ZnBeS2(110) slab [I-42d], 5.4 Å thin film; DFT (LDA); E_vac − E_VBM: 6.53 eV
BeRbCl3(010) slab [Cmc21], 20.6 Å thin film; MS2; E_vac − E_VBM: 6.96 eV
GaInS2 [P63mc], freestanding sheet, 1-layer; HSE06@PBE (remark: doubtful); E_vac − E_VBM: 7.02 eV
TlCsF2(001) slab [C2/m], 10.8 Å thin film; hybrid DFT (HSE06); E_vac − E_VBM: 6.13 eV
RbCo3O6, (010) film, about 13 Å thick (on the ordered crystal's own axes), with Rh for the outermost Co; HSE12; E_vac − E_VBM: 4.84 eV
MgNaRbO2(001) slab [C2/c], 6.9 Å thin film; HLE16; E_vac − E_VBM: 4.12 eV
YSO [Cmce], (110) surface, 7.7 Å film; DFT (r2SCAN); E_vac − E_VBM: 4.70 eV
Ag3MnF7, (010) film, about 11 Å thick (on the ordered crystal's own axes); hybrid DFT (HSE06); E_vac − E_VBM: 6.98 eV
Sn2Ge3Te5 [Cm], (010) surface, 6.4 Å film; DFT-PBEsol; E_vac − E_VBM: 4.59 eV
HgCd4S4Se(010) slab [Imm2], 6.3 Å thin film; DFT-PBEsol; E_vac − E_VBM: 5.56 eV
Hg2Cd3STe4(010) slab [P1], 4.5 Å thin film; hybrid DFT (HSE06); E_vac − E_VBM: 5.81 eV
CaAl2Te4 [P4/nbm], (100) surface, 12.0 Å film; DFT (r2SCAN); E_vac − E_VBM: 5.90 eV